Computed values

amorphous SiO2 with a BiNi overlayer / r²SCAN (remark: a learned potential made the glass) / metal gate effective work function: 4.07 eV / Φm,vac (separated metal slab): 4.08 eV / unrelaxed Wad: 0.033 J m-2
amorphous SiO2 with a Ni3Lu overlayer / r²SCAN (remark: a learned potential made the glass) / metal gate effective work function: 4.06 eV / Φm,vac (separated metal slab): 3.29 eV / unrelaxed Wad: 2.05 J m-2
NbW on amorphous HfSiO4 / r²SCAN (remark: a learned potential made the glass; this method failed a lab check: effective work function on HfO₂) / metal gate effective work function: 4.17 eV
amorphous SiO2 with a V3Ni overlayer / r²SCAN (remark: a learned potential made the glass) / metal gate effective work function: 4.12 eV / Φm,vac (separated metal slab): 4.12 eV / unrelaxed Wad: 1.76 J m-2
CoSc on amorphous Al2O3 / r²SCAN (remark: a learned potential made the glass; this method failed a lab check: effective work function on HfO₂) / metal gate effective work function: 3.45 eV
IrSi on amorphous Al2O3 / r²SCAN (remark: a learned potential made the glass; this method failed a lab check: effective work function on HfO₂) / metal gate effective work function: 4.39 eV
La3Ir on amorphous HfO2 / r²SCAN (remark: a learned potential made the glass; this method failed a lab check: effective work function on HfO₂) / metal gate effective work function: 3.29 eV
amorphous ZrO2 with an Al overlayer / r²SCAN (remark: a learned potential made the glass; this method failed a lab check: effective work function on HfO₂) / metal gate effective work function: 3.62 eV
amorphous ZrO2 with a Co3Cr overlayer / r²SCAN (remark: a learned potential made the glass; this method failed a lab check: effective work function on HfO₂) / metal gate effective work function: 4.35 eV
CdCo on amorphous ZrO2 / r²SCAN (remark: a learned potential made the glass; this method failed a lab check: effective work function on HfO₂) / metal gate effective work function: 3.88 eV
amorphous Al2O3 with a Ru3Ba overlayer / r²SCAN (remark: a learned potential made the glass; this method failed a lab check: effective work function on HfO₂) / metal gate effective work function: 3.36 eV
Mg3Sn on amorphous HfSiO4 / r²SCAN (remark: a learned potential made the glass; this method failed a lab check: effective work function on HfO₂) / metal gate effective work function: 3.63 eV
amorphous HfO2 with an AlHf overlayer / r²SCAN (remark: a learned potential made the glass; this method failed a lab check: effective work function on HfO₂) / metal gate effective work function: 3.56 eV
amorphous SiO2 with a Be3Ca overlayer / r²SCAN (remark: a learned potential made the glass) / metal gate effective work function: 3.08 eV / Φm,vac (separated metal slab): 2.70 eV / unrelaxed Wad: 2.42 J m-2
amorphous Al2O3 with an In3Sn overlayer / r²SCAN (remark: a learned potential made the glass; this method failed a lab check: effective work function on HfO₂) / metal gate effective work function: 3.95 eV
amorphous Al2O3 with an Al3Cu overlayer / r²SCAN (remark: a learned potential made the glass; this method failed a lab check: effective work function on HfO₂) / metal gate effective work function: 3.59 eV